First-principles data

crystal  symmetry  case  theory  remark  a_iso(¹⁷O) [MHz]  electron–nuclear dipolar coupling constant T for ¹⁷O (A∥ = A_iso + 2T) [MHz]
monoclinic hafnia  P21/c  Rh interstitial (Rh_i), charge 0, spin 1/2, about C1 symmetry, nucleus: O with 3 Hf at 2.09 to 2.23 Å and 1 Rh at 2.11 Å, 2.11 Å from the atom with the most spin  r2SCAN on HSE06 geometries  this charge is never the stable one; in a test radical the isotropic part was over 25% off the all-electron value  -27.9  -10.7